First-principles data

antipolar orthorhombic (Pbca) ZrO2 with Ce on 12.5% of the cation sites, clamped to the polar phase's (111) plane at +2% biaxial strain, in its own lowest orientation, one quasi-random Zr28Ce4O64 cell by r²SCAN+rVV10 => mean Bader charge of Ce 2.41 e, mean Bader charge of Zr 2.69 e, mean Bader charge of O -1.33 e